When Cl diffusion in bulk Mo is calculated with PBEsol (remark: the same calculation in r2SCAN missed its lab check), the ΔE_sub of Cl relative to the most stable Cl state there is 0.00 eV and the ΔE of the Cl interstitial or interstitialcy vs. the most stable Cl configuration there is 3.10 eV.